First-principles data

pentatitanium trisilicide [P63/mcm], randomly placed Si vacancies, 6.2 per 100 lattice sites, i.e. 17% of the Si sublattice, ferromagnetic initialization by GGA-PBEsol (remark: relaxed without spin) => mass density 4.38 g/cm3, volume change relative to the perfect crystal with the same number of lattice sites (uncertainty at least 0.5 percentage points) -2.7 %
Rh(CH2CHCH2)2(CH2CHCH)* → Rh(CH2CHCH2)2* + CH2CHCH* on Rh(100) by r2SCAN+rVV10//rev-vdW-DF2 (remark: the same calculation in rev-vdW-DF2 missed its lab check; a bond is so stretched that an adsorbate may be little more than its pieces; the path may not begin at the reactant's pose) => intrinsic activation energy of the surface step, from the adsorbed reactant 0.18 eV
amorphous oxide with a metal composition of In:Ga:Zn = 3:2:1, In atom (bonded to 6 O; 3.08 Å from the defect) at interstitial H (charge -1; as H on metal; nearest metals In at 1.9 Å, In at 2.2 Å, In at 2.7 Å, In at 2.8 Å and Ga at 2.9 Å) by HSE06 on r2SCAN geometries (remark: such values missed their lab check, which had only other elements; a learned potential made the glass; usually not the lowest form at this charge) => ¹¹⁵In NMR quadrupolar coupling parameter C_Q 177 MHz
low-density amorphous InGaZnO4 (5.24 g/cm³), Zn atom (bonded to 4 O; 3.95 Å from the defect) at interstitial H (charge +1; as a hydroxyl; nearest metals Zn at 2.5 Å, Zn at 2.6 Å, Ga at 3.3 Å, Zn at 3.4 Å and In at 3.4 Å) by LAK on r2SCAN geometries (remark: such values missed their lab check; a learned potential made the glass; includes a lasting rearrangement of the glass) => ⁶⁷Zn quadrupole coupling constant (C_Q) -22.4 MHz
hydroxyl-terminated α-Al2O3(0001) at a bridging OH coverage of 15.3 nm⁻², surface O atom (bonded to 2 Al, and to V of the adsorbate; accepting an H bond from O; level with the adsorbate-free surface's top heavy atom) beside the adsorbed product of the step O-H* + VOCl3 → O-VOCl2* + HCl, coverage 0.73 × 10¹⁴ cm⁻² by PBEsol ΔSCF on r2SCAN+rVV10 geometries (remark: its lab check passed, but had no case like this; the product may have lower forms) => O 1s binding energy (referenced to the vacuum level of the adsorbate-free surface, calibrated to one measured line) 534.47 eV, O 1s chemical shift referenced to the substrate's own O 1s line 0.13 eV
reaction Ni(CH2CHCH2)(Cp)* → Ni(CH2CHCH)(Cp)* + H* on Ni/Si-terminated NiSi(111) precovered with 2.6 N(CH3)2 per nm², 1.16 nm² of surface per periodic cell by harmonic transition-state theory on r2SCAN+rVV10//rev-vdW-DF2 (remark: the same calculation in rev-vdW-DF2 missed its lab check on clean surfaces' barriers; the layer rearranges into a higher form than its reference, and a lower one may exist; the barrier may be too low, as DFT didn't follow the whole path; may be too fast, as any rise to the separated fragments isn't counted) => log10 k_fwd (s⁻¹) at 200 °C 1.0, log10 k_fwd (s⁻¹) at 300 °C 3.1, log10 k_fwd (s⁻¹) at 400 °C 4.7
Si [Fd-3m], cleavage through a sheet of interstitial N in the (111) plane, 1.95 N per nm² or 1 per 4 primitive cells of the plane, neutral cell, cut between atomic planes 2.36 Å apart by r2SCAN+rVV10 on r2SCAN geometries (remark: not checked against measurements; may depend on the slab's thickness; less certain, as the guest may lift the face's reconstruction) => segregation energy per N atom from the bulk to the relaxed fracture surface (negative for an embrittler) -2.14 eV, relative change in relaxed W_sep vs. the pure crystal -20.3 %
SiH3CH3 at Ni-terminated Ni2Si(100) (δ phase, b < a < c axis convention) precovered by 7.6 CH3 per nm², 1.05 nm² of surface per periodic cell by RPBE//rev-vdW-DF2 (remark: the same calculation in rev-vdW-DF2 missed its lab check on clean surfaces) => E_ads (negative if bound) 0.12 eV
product complex of the gas-phase abstraction Ir(Me-amd)(CO)2 + OH → Ir(CH3NC(CH3)NCH2)(CO)2 + H2O, doublet; Me-amd: N,N'-dimethylacetamidinate by PBE0-D3(BJ)//ωB97X-D3(BJ) (remark: not checked against measurements) => ΔH(298 K) relative to separated reactants -151.1 kJ mol⁻¹
substrate-free Hf0.5Zr0.5O2 film 6 cation layers thick, cut parallel to the (111) plane of the monoclinic P21/c crystal, Hf and Zr in alternate planes, bare, 2 La on Hf sites and 1 O vacancy per 49 Å² cell, dopants in the second cation layer by one-shot HSE06 on r2SCAN+rVV10 orbitals and geometries (remark: not checked against measurements; the k-mesh can miss a band edge) => ionisation potential of the dopant-side surface 7.18 eV, ionization potential on the side away from the dopants 7.92 eV, electron affinity of the surface near the dopants 2.03 eV, χ (surface far from the dopants) 2.78 eV, calculated VBM–CBM gap (counting any surface states) 5.1 eV
the second transition state in the aqueous cleavage of the In-N bond of In(OH)2(H2O)-NHIn(OH)2(H2O) (a cluster model of InN) by HF2⁻, 3 further explicit waters, etchant at 1 mol/L, a path on which the metal first binds the new group; at this point: In-F forms by B3LYP-D4/C-PCM => magnitude of the imaginary wavenumber 60 cm^-1, attack angle relative to the bond to the leaving group 68 °
4-layer GaS slab in the AbbA/CaaC/AccA/CaaC stacking order, stacking written from the bottom layer up, anion sites capitalized by rev-vdW-DF2 with spin-orbit coupling (remark: not checked against measurements) => layer-resolved CBM weight (layer 1, numbered bottom to top) 19 %, layer-resolved CBM weight (layer 2, numbered bottom to top) 30 %, layer-resolved CBM weight (layer 3, numbered bottom to top) 31 %, layer-resolved CBM weight (layer 4, numbered bottom to top) 20 %
reactant complex of the gas-phase protolysis Sc(MeCp)3 + CH3OH → Sc(CH3O)(MeCp)2 + MeCpH, singlet; MeCpH: 1-methylcyclopentadiene by r2SCAN-D4//ωB97X-D3(BJ) (remark: not checked against measurements) => ΔH(298 K) relative to separated reactants -63.7 kJ mol⁻¹
AlSb (F-43m) with C on 3.12% of the Sb sites (5.4×10²⁰ cm⁻³), periodic array of neutral dopants, at the undoped r2SCAN+rVV10 lattice, no spin-orbit coupling by HSE06 on r2SCAN geometries (remark: this method missed its lab check) => hole optical mass from rigid-band filling of the pure host to the same carrier concentration 0.413 m0, unscreened plasmon energy of the undoped host at matched hole density in the rigid-band approximation (RBA) 1.34 eV
Ni3Si [Pm-3m], Hf migration by the vacancy mechanism, starting from Hf on Ni's site and a vacancy of Ni, whose lowest pair has Hf moved to Si's site by PBEsol on r2SCAN geometries (remark: the same calculation in r2SCAN missed its lab check; an upper bound) => Q at fixed vacancy concentration 0.72 eV
SiH2I2 on the bare In2O3(111) surface, bixbyite structure, coverage 0.56 per nm², reacted: split into SiH2I (on O) and I (on In), 1 I-Si bond opened by rev-vdW-DF2//r2SCAN+rVV10 (remark: not checked against measurements; other products may be lower) => E_ads for reactive adsorption from the gas phase (negative if exothermic) -3.32 eV
amorphous SiO2 capacitor with TiN(001) electrodes and 1.7 excess O atoms per nm², Ti atom (bonded to 5 N at 2.11 to 2.16 Å and 1 Si at 2.78 Å; 1.9 Å from the defect's centre; in the electrode's outer plane) at an O vacancy (1.9 Å into the amorphous SiO2 from the electrode's outer plane) in a stack by PBEsol ΔSCF on r2SCAN geometries (remark: atoms' shifts narrowly missed their lab check; one small model of the interface) => Ti 2p core-level shift relative to the same atom in the defect-free structure -0.43 eV, Ti 2p initial-state shift referenced to the same atom without the defect -0.32 eV, final-state relaxation contribution to the Ti 2p BE shift vs. the same atom with no defect -0.11 eV
Be-Ge co-doped wurtzite GaN with 4.17% Be and 4.17% Ge on the cation sites, 0 GPa, one Ga44Be2Ge2N48 quasirandom supercell, spatially uniform +P to −P switching through P6_3/mmc by DFT-LDA (remark: the same calculation in r2SCAN+rVV10 missed its lab check; real films switch at far lower fields) => intrinsic coercive field from max. dE/dP along the path, forward switching 38.6 MV/cm, intrinsic switching field from the maximum slope of the energy path, backward 38.5 MV/cm
elementary step CH2N(CH2)CH2CH2N* + * → CH2CH2N(CH2)CH2* + N* on Ni2Al3(10-11) with Al termination by rev-vdW-DF2 (remark: not checked against measurements) => energy of reaction with all species adsorbed separately -0.74 eV
the transition state for diffusion of F into the Al-terminated Al3Ti(110) surface, the most weakly bound atom of an adsorbed layer of 5.7 F atoms/nm² (4 per cell), with the others left on the surface, between its most stable site on the surface and that up to 2.15 Å deep by rev-vdW-DF2 => frequency ν of the softer of the two F vibrations perpendicular to the diffusion path, host held fixed 172 cm^-1, F vibrational frequency (higher of two transverse modes, frozen lattice) 482 cm^-1
bare Co(0001), ordered monolayer of the carboxylic acid C7HF5O2 (R-COOH → RCOO* + ½ H2, R = pentafluorophenyl) by rev-vdW-DF2 (remark: not checked against measurements; a small difference, which magnifies errors) => differential reaction energy per molecule from 2.72 to 3.17 molecules/nm² (negative = favorable) -2.4 eV, differential reaction energy per molecule from 3.17 to 3.81 molecules/nm² (negative = favorable) -1.9 eV
H2 on the Si-terminated (110) surface of Mo3Si precovered with 8.9 Cl/nm², 1.35 nm² of surface per periodic cell by RPBE//rev-vdW-DF2 (remark: the same calculation in rev-vdW-DF2 missed its lab check on clean surfaces) => E_ads (negative if bound) 0.01 eV
splitting of the silicon model compound Si(SiH3)2F-SiH3 at the Si-Si bond by the NH2O⁻ anion in water, plus 3 explicit H2O, etchant conc. 1 M, proceeding associatively by ωB97M-V/SMD//B3LYP-D4 (remark: this method missed its lab check) => electronic energy change from the separated reactants to the first intermediate (adduct) -87.9 kJ mol⁻¹, Eel(TS2, Si–O forming) − Eel(separated reactants) -70.3 kJ mol⁻¹, electronic energy ΔE of intermediate 2 (adduct) referenced to the free reactants -78.7 kJ mol⁻¹, electronic energy of the third transition state relative to the separated reactants (Si-Si breaks) -50.5 kJ/mol, ΔEel of INT3 relative to the separated reactants, bond broken and new group on the center -76.4 kJ mol⁻¹, ΔE_elec of hydrogen-transfer TS4 relative to infinitely separated reactants -61.1 kJ mol⁻¹
amorphous Ga2O3, O atom (bonded to 2 Ga; 2.67 Å from the defect) at interstitial H (charge -1; as a hydroxyl; nearest metals Ga at 2.3 Å, Ga at 2.3 Å, Ga at 2.4 Å, Ga at 2.5 Å and Ga at 2.9 Å) by HSE06 on r2SCAN geometries (remark: such values missed their lab check; a learned potential made the glass; metals trap two of the electrons; includes a lasting rearrangement of the glass) => C_Q (e²qQ/h) of ¹⁷O -5.71 MHz